DFT results

compound  symmetry  method  mean atomic volume [Å3/atom]
InAu2BSe4  I-4  PBEsol  22.6
ZnAg6O8  Fm-3m  PBEsol  15.3
BaInTaO5  C2/c  MACE-MPA-0+D3(BJ) (machine-learned potential)  16.0
CrSbS3  Pnma  PBEsol  19.4
RuNi2Cu2  R-3m  r²SCAN+rVV10  11.5
Ga3InN2As2  Cm  r²SCAN+D3(BJ)  17.6
UCs2O4  I4/mmm  HSE06  20.8
Ir3Si2  P-3m1  PET-OMat-S (machine-learned potential)  14.5